According to r²SCAN+rVV10, an individual Ge adatom on the TiN(111) slab whose next-layer N sites are saturated with adsorbed NH (remark: an idealized termination) has a shortest interatomic distance to N at the equilibrium adsorption site (lowest in energy) of 1.99 Å, a h$_{ad}$ at the global-minimum site (zero at the clean surface's outermost atom) of 0.26 Å, a Bader charge at the most stable site of 1.11 e and an abs(m$_{s}$) of the adatom from Hirshfeld partitioning, lowest-energy adsorption site of 0.00 μB.

According to HSE, a threefold-coordinated Ge atom with one dangling bond and three Ge neighbours, near the interface between GeO$_{2}$ and Ge(001) (0.9 Å into the Ge from interface 1, total charge 0, reaction: Ge• + HCl → Ge-Cl + H) (remark: one path at one site in one model; an end point may not be fully relaxed; may include a change elsewhere in the stack; not checked against measurements) has a forward barrier height of 1.55 eV, a reverse activation energy of 0.32 eV and a ΔE$_{rxn}$ of 1.23 eV.